Computed values

r2SCAN meta-GGA gives tetragonal Cs₃TeF₈ [I4̄2m, no. 121] a mean Bader charge (Cs) of 0.93 e, a mean Bader charge (Te) of 3.15 e and a mean Bader charge (F) of -0.74 e. r2SCAN+rVV10 predicts that orthorhombic CsCeCdSe₃ [Cmcm, no. 63] has a mean Bader charge (Cs) of 0.81 e, a mean Bader charge (Ce) of 1.80 e, a mean Bader charge (Cd) of 0.65 e and a mean Bader charge (Se) of -1.09 e. r2SCAN meta-GGA gives orthorhombic VNiGe [Pnma, no. 62] a mean Bader charge (V) of 1.08 e, a mean Bader charge (Ni) of -0.43 e and a mean Bader charge (Ge) of -0.64 e. r2SCAN meta-GGA predicts that orthorhombic BaMgAgZn₂ [Imm2, no. 44] has a mean Bader charge (Ba) of 1.20 e, a mean Bader charge (Mg) of 1.33 e, a mean Bader charge (Ag) of -1.17 e and a mean Bader charge (Zn) of -0.68 e. r2SCAN meta-GGA predicts that cubic La₆Mg₂CO [Fm3̄m, no. 225] has a mean Bader charge (La) of 0.92 e, a mean Bader charge (Mg) of -0.97 e, a mean Bader charge (C) of -2.10 e and a mean Bader charge (O) of -1.48 e. r2SCAN meta-GGA predicts that NpAm2N4 [Pbam] has a mean Bader charge (Np) of 2.32 e, a mean Bader charge (Am) of 1.80 e and a mean Bader charge (N) of -1.48 e. r2SCAN meta-GGA gives Y3Mn2N6 [I4/mmm] a mean Bader charge (Y) of 2.06 e, a mean Bader charge (Mn) of 1.54 e and a mean Bader charge (N) of -1.54 e. r2SCAN+rVV10 predicts that orthorhombic Ba₃PBr₂ [Fddd, no. 70] has a mean Bader charge (Ba) of 1.28 e, a mean Bader charge (P) of -1.99 e and a mean Bader charge (Br) of -0.92 e.